Calculated properties

* triclinic Br2 Cl1 H3 I3 K3 in No. 1: DFT (r2SCAN) electron effective mass 0.40 m_e
* cubic Be4 O1 Se3 in No. 215: r2SCAN+rVV10 electron effective mass 0.39 m_e
* monoclinic ordered In<sub>0.5</sub>Ga<sub>0.5</sub>S<sub>0.25</sub>Se<sub>0.75</sub> in No. 6, -3% equibiaxial strain in (001), other strain components zero: PET-OMat-S+D3(BJ) (machine-learned potential) lowest optical phonon at the zone centre (negative if imaginary) 45.56 cm⁻¹
* ZrTi5N6 in P4/mmm: DFT (PBEsol) resistivity at 300 K 20.4 μΩ cm
* BiSbAs2 in R3m, -1% uniaxial strain along [1-100]: HSE06+D3(BJ) volume 25.8 Å³/atom
* orthorhombic N2 Sc1 Y1 in No. 59: DFT (PBEsol) bulk modulus 188 GPa
* rhombohedral Ag1 Al1 Mo2 Ru4 in No. 166, -3.6% strain applied along the [0001] axis: DFT (r2SCAN) lowest optical phonon at the zone centre (negative if imaginary) 119.6 cm⁻¹
* trigonal Cu3 Li1 Ni8 in No. 164: mBEEF calculated band gap 0.00 eV